Calculated properties

With ωB97M-V//r2SCAN+rVV10, we obtain for the reaction Ru(PhEt)(Et-chd) → RuC16H22(H)* (in which its Ru-C bond parts, with what it took from the surface in brackets; Ru(PhEt)(Et-chd) = (1-ethyl-1,4-cyclohexadiene)(ethylbenzene)ruthenium) on α-cristobalite SiO2(101) surface with 4.9 Si-H groups per nm² (1.63 nm² cell) (remark: not checked against measurements) a reaction energy from the separated reactants to the adsorbed products of -0.40 eV.